Calculated properties

Within rVV10, As_{S} (site 3 of 4) in Nb1 S2 (space group P-6m2, no. 187) (1/24 substitution) is found to have a N(E) within ~0.4 eV of E_F of 0.741 states/eV per atom.